First-principles data

## Pt-Cu compound Pt4Cu5 (#139), (100) face, 15.8 Å film
HISS results
D(E) averaged from about 0.2 eV below to about 0.2 eV above EF: 0.388 states/eV per atom

## Nb3Rh (Pm-3n), Hf substituting for Nb, 1 in 24
N12 results
D(E) averaged from about 0.4 eV below to about 0.4 eV above EF: 0.907 states/eV per atom

## layered RhLiO2 (#166), Vac_Rh^0, 28-atom cell
PBEsol+DMFT results
largest long-lived d-shell local moment in the paramagnetic state: 0.306 μ_B
largest instantaneous d-shell moment m_inst: 1.202 μ_B

## HfZr2MoC4 (R3m), (11-20) surface, 8.1 Å film
N12 results
remark: doubtful: it includes the strain energy of another functional's geometry
surface energy σ: 3.16 J/m2

## Mg-Pd-Cu compound Mg2Pd3Cu3 (#47), Cu_Mg^0, 32-atom cell, from the pure elements
r²SCAN results
formation energy: 1.17 eV

## LaAg2Si2 (I4/mmm), (100) surface, 4.3 Å film
SCAN+rVV10 results
remark: doubtful: it includes the strain energy of another functional's geometry
surface energy σ: 1.45 J/m2

## HgPbO3 (mercury lead oxide) (#148)
r²SCAN results
formation energy: -0.71 eV/atom

## V-W-Mn compound V4W3Mn (#123), Va_W^0 (8-fold site), 32-atom cell
LDA results
D(E) averaged from about 0.4 eV below to about 0.4 eV above EF: 0.820 states/eV per atom

## AgPS (#62), (100) face, 5.9 Å film
SevenNet-0 (machine-learned potential) results
surface energy σ: 0.14 J/m2

## Ba-Sr-Ca-Cu compound BaSrCa2Cu (#10), Lu_Ba, 1 in 6
GGA-PBEsol results
D(E) averaged from about 0.4 eV below to about 0.4 eV above EF: 1.051 states/eV per atom

## CaIr2SiGe (P4/nmm), (100) surface, 6.2 Å film
HSE results
D(E) averaged from about 0.2 eV below to about 0.2 eV above EF: 0.383 states/eV per atom

## Y3Ni2AuIn3 (P31m), La substituting for Y, 1 in 9
GGA-PBEsol results
D(E) averaged from about 0.4 eV below to about 0.4 eV above EF: 0.619 states/eV per atom

## SnGe2 (Cmcm), (110) surface, 8.2 Å film, hydrogen-capped
MS0 results
electron affinity (EA): 3.60 eV

## CdSnS2 (cadmium tin sulfide) (#186), (11-20) face, 4.0 Å film
HSE results
mean nearest-neighbor separation: 2.511 angstrom
extent of the slab's atomic coordinates along the surface normal: 2.692 angstrom
minimum atomic pair distance r_min: 2.457 angstrom

## Rh7In3 (P-1)
GGA-PBEsol results
D(E) averaged from about 0.4 eV below to about 0.4 eV above EF: 1.111 states/eV per atom

## La-Ag-Cu compound La8AgCu2 (#12), (110) face, 14.9 Å film
N12 results
remark: doubtful: it includes the strain energy of another functional's geometry
surface energy σ: 0.99 J/m2

## La2PdO2 (I4/mmm), (100) surface, 7.9 Å film
HISS results
valence band maximum below the vacuum level: 2.80 eV

## ScAu4 (I4/m), (001) surface, 8.1 Å film
HSE03 results
theoretical band gap Eg: 0.00 eV

## W-Rh-Zn compound W4Rh5Zn (#123), (110) face, 3.9 Å film
HSE results
remark: doubtful
vacuum work function: 4.56 eV

## Sc4CS3 (#139), (100) face, 12.6 Å film
HISS results
theoretical band gap Eg: 0.00 eV

## VCrRuGa (F-43m), (110) surface, 6.3 Å film
PET-OMat-S (machine-learned potential) results
surface energy σ: 2.02 J/m2

## Fe5Si (iron silicide) (#65), (010) face, 17.7 Å film
HSE results
remark: doubtful
vacuum work function: 5.02 eV

## Ta-Fe-Pt compound Ta4FePt (#124), (101) face, 5.9 Å film
HSE results
D(E) averaged from about 0.2 eV below to about 0.2 eV above EF: 0.683 states/eV per atom

## CrB-type YGe (Cmcm), (100) surface, 10.6 Å film
r²SCAN results
mean nearest-neighbor separation: 2.791 angstrom
extent of the slab's atomic coordinates along the surface normal: 8.609 angstrom
minimum atomic pair distance r_min: 2.531 angstrom